Crystal  Symmetry  Functional  ΔH_f [eV per atom]
Zr₅VRu₄  P4/mmm  r2SCAN  -0.6